Simulation summary

A Zn atom (bonded to 4 O; 2.82 Å from the defect) at interstitial H (charge +1; as a hydroxyl; nearest metals In at 2.6 Å, In at 2.7 Å, Zn at 2.8 Å, Zn at 3.0 Å and In at 3.1 Å) in low-density a-InGaZnO4 (ρ = 5.53 g/cm³) was studied in HSE06 on r²SCAN geometries (remark: such values missed their lab check; a learned potential made the glass), where its quadrupole coupling C_Q of ⁶⁷Zn equals 20.2 MHz.